Compound  Space group  System  Functional  Remark  Result
a-SiO₂ with 2.1 OSiMe3/nm² and 2.1 OH/nm²  -  O atom (in C4H13HfO4; bonded to C and Hf; one of 3 alike) of reacted Hf(OMe)4 (turned into C4H13HfO4 (with H from the slab, on O)), 0.69 nm⁻² coverage  PBEsol ΔSCF on r²SCAN+rVV10 geometries  not checked against measurements; one small patch, and a learned potential made the glass; the surface is metastable, as it has a lower form; other products may be lower  change in oxygen 1s binding energy from that of oxygen bonded to carbon and hafnium in hafnium(IV) methoxide vapour -1.20 eV
a free-standing (101) film of 8 cation layers cut from non-polar orthorhombic (Pbcn) Hf0.5Zr0.5O2  -  indexed on a 4.9 × 5.7 × 5.2 Å cell, Hf and Zr in alternate planes, with 2 H2O taken up on each face per 41 Å² cell  r²SCAN+rVV10  this method missed its lab check; the bare film is only metastable; it may have no barrier to the lower form; only metastable  adsorption energy per H₂O relative to the bare film (negative if favorable) -1.772 eV
Al(acac)I2 adsorbed on Al/Cu-terminated θ-CuAl2(101)  -  acac: acetylacetonate  detailed balance with unit sticking on optB88-vdW//rev-vdW-DF2  the same calculation in rev-vdW-DF2 missed its lab check on binding energies; some starts fell apart, so it may be short-lived  log10(kd/s⁻¹) for desorption at 200 °C 6.3; log10(kd/s⁻¹) for desorption at 300 °C 8.7; log10(kd/s⁻¹) for desorption at 400 °C 10.3
the aqueous equilibrium [Cd(C2O4)(H2O)4] ⇌ [Cd(C2O4)(OH)(H2O)2]⁻ + H2O + H⁺  -  ligand, in any protonation state: oxalate  PBE0-D3(BJ)/SMD//B3LYP-D4 with no outer waters and a literature proton hydration energy  the same calculation in ωB97M-V/SMD missed its lab check; the method's mean absolute error on like measurements is 4.1 log units  pKa value at 25 °C 11.2
Ge(111) surface with each top-layer Ge bonded to one H, after 0.8 O/nm² are adsorbed  -  simulation cell with a 1.25 nm² cross-section parallel to the surface  r²SCAN+rVV10  -  total number of ruptured back bonds in the cell 0
adsorbate-free VN(100)  -  recoil ejection of V from the surface, 0.67 nm² slab at 0 K, V launched along the outward normal from 0.33 Å below the top atom, 5 bonds to substrate N  r2SCAN meta-GGA  -  mean d_V-N to the surface prior to the kick 2.03 angstrom; initial Bader charge of the V recoil atom 1.62 e; pre-recoil average Bader net charge of the nitrogen atoms bonded to it -1.59 e
SiCl₄(ads) → SiCl₃(ads) + Cl(ads) on iPr-dad-precovered (0.6 nm⁻²) Co/Si-terminated CoSi(100)  -  1.56 nm² cell, iPr-dad: 1,4-diisopropyl-1,4-diazabutadiene  optB88-vdW//rev-vdW-DF2  the same calculation in rev-vdW-DF2 missed its lab check on clean surfaces' barriers; DFT didn't follow the whole path  energy barrier for the surface reaction from the adsorbed initial state 0.31 eV
a 4-atom Ti cluster on bare Si(100), with buckled dimers (p(2×2))  -  lowest form found, unreacted with the surface  rev-vdW-DF2  the same calculation in r2SCAN+rVV10 missed its lab check; may include a change of the surface itself; an atom lies within the surface; the intact adatom is only metastable; a much lower form may have been missed; the flat form isn't level  binding energy per atom relative to isolated adatoms (positive = bound) -0.02 eV
cubic Y₂O₃  -  Cu on the Y site, Y site with 6 O ligands, mean bond length 2.28 Å, net spin moment 1 μB when the charge is +1 and 2 μB when it is 0, metastable geometry at charge 0  HISS  the host also self-traps holes; such values missed their lab check  vertical photoluminescence energy for hole capture at charge 0 0.09 eV; vertical absorption energy for exciting a valence band electron to the defect at charge +1 2.77 eV
non-crystalline Na₂Si₂O₅  -  one H2 molecule, most stable site in a single supercell, center 2.32 Å from the nearest unperturbed host atom, shortest guest–host distance d(H–O) = 2.33 Å  PBE0-D3(BJ) on r²SCAN+rVV10 geometries  not checked against measurements; a learned potential made the glass  solution energy E_sol (gas-phase reference, negative = bound) -0.18 eV
added chlorine atom in amorphous Ru₇₂B₂₈  -  average over simulation cells, zero-point energy not included  r2SCAN meta-GGA  not checked against measurements; a most stable site has a host atom moved to another place, and a lower one may have been missed; a site's energy may be too low, if the glass itself settled; a cell of the glass isn't fully settled; a learned potential made the glass  ΔE_sol per atom from Cl₂(g) at the lowest-energy site 1.89 eV
the reaction Si3H8* → SiH3SiH2* + SiH3* on Si-terminated PtSi(011) (axes b < a < c) precovered with 3.8 CH2CHCH2 per nm²  -  1.58 nm² cell  r²SCAN+rVV10//rev-vdW-DF2  the same calculation in rev-vdW-DF2 missed its lab check on clean surfaces' barriers; the layer rearranges into a higher form than its reference, and a lower one may exist; a lower path, on which other bonds change too, may exist; the clean surface was searched harder than the layer  change in apparent activation energy relative to the clean surface, both measured from the gas phase 1.94 eV
clean Pd(111)  -  ordered monolayer of the thiol C10H5F17S (R-SH → RS* + ½ H2, R = 1H,1H,2H,2H-perfluorodecyl), 2.54 molecules/nm², 1 per cell  BEEF-vdW on rev-vdW-DF2 geometries  not checked against measurements; r2SCAN+rVV10's magnetism here may be an artefact  ΔE_rxn per molecule (vs uncoated surface + gas, negative if favourable) -1.94 eV; bare-substrate work function 5.47 eV
non-crystalline In–Ga–Zn oxide with [In]:[Ga]:[Zn] = 1:1:4  -  hydroxyl's H at interstitial H (charge +1)  HSE06 on r²SCAN geometries  such values missed their lab check, which had only other elements; a learned potential made the glass; most sites include a lasting rearrangement of the glass  arithmetic mean of the ²H C_Q magnitudes at 23 sites 0.226 MHz; lower end of the range of ²H C_Q magnitudes at 23 sites 0.165 MHz; maximum magnitude of the ²H quadrupolar coupling constant C_Q over 23 sites 0.298 MHz; variability (1 SD) in the magnitude of the ²H QCC (C_Q) across 23 sites 0.036 MHz; arithmetic mean of the ²H C_Q magnitudes at the 4 sites where the O carrying the H is bound to 1 Ga and 2 Zn 0.207 MHz; arithmetic mean of the ²H C_Q magnitudes at the 6 sites where the O carrying the H is bound to 1 In and 2 Zn 0.218 MHz
OsSi  Pm-3m  free-standing 0.42 nm thick (111) film, 5 atomic layers, both faces Si-terminated, 300 K, current along [1-21]  PBEsol on rescaled r²SCAN geometries  not checked against measurements  ballistic conductance per unit width 4.86 G₀/nm; specific ballistic conductance Gb/A 0.888 ×10¹⁵ S/m²; area-normalized ballistic conductance relative to bulk 1.86; σ/σ_bulk in the constant relaxation time approximation with τ = τ_bulk 1.01
Al2O3 on Si(001)  -  Al atom (bonded to 5 O at 1.75 to 1.98 Å; 2.5 Å from the defect's centre; 2.0 Å into the amorphous Al2O3 from the interface) at an O vacancy with added 2 H (charge +2; 1.0 Å into the amorphous Al2O3 from the interface) in a stack  r²SCAN ΔSCF on HSE06 geometries  atoms' shifts narrowly missed their lab check; one small model of the interface; includes a wider rearrangement of the stack; the passivant doesn't stay bonded at the defect; the frozen core made Al's shifts 12% off in test molecules  Al 2p core-level shift with respect to the mean binding energy in the interior of a-Al₂O₃ without the defect 0.17 eV